Computed values

Calculations on K2Sb4S7 [C2/c] with r2SCAN+rVV10 yield a D_calc of 3.75 g/cm³, an E_hull (compound itself excluded from the hull) of -5 meV per atom and a cohesive energy Ec of 3.33 eV/atom.